Computed values

We ran r²SCAN+rVV10 on C14H12CoN4O2 (space group C2/c, monoclinic) and found that its band-gap shift per unit pressure is -59.1 meV/GPa, its calculated bandgap volume deformation potential α_V is 0.74 eV, its calculated direct-gap volume deformation potential a_V is 0.72 eV, its logarithmic volume derivative of the magnetic moment is 0.06 and its bulk modulus of elasticity is 12.4 GPa. We ran r²SCAN+rVV10 on SrCa4Te5 (space group I4/mmm) and found that its band-gap shift per unit pressure is -69.7 meV/GPa, its calculated bandgap volume deformation potential α_V is 2.81 eV, its calculated direct-gap volume deformation potential a_V is 2.77 eV and its bulk modulus of elasticity is 40.3 GPa. When strontium chlorate (space group Fdd2, orthorhombic) is calculated with r²SCAN, the band-gap shift per unit pressure is -1.2 meV/GPa, the calculated bandgap volume deformation potential α_V is 0.05 eV, the calculated direct-gap volume deformation potential a_V is 0.08 eV and the bulk modulus of elasticity is 41.8 GPa. We ran r²SCAN+U on Na3Mn(CO3)(PO4) (space group P21/m) and found that its band-gap shift per unit pressure is 6.2 meV/GPa, its calculated bandgap volume deformation potential α_V is -0.40 eV, its calculated direct-gap volume deformation potential a_V is -0.54 eV, its logarithmic volume derivative of the magnetic moment is 0.03 and its bulk modulus of elasticity is 63.6 GPa.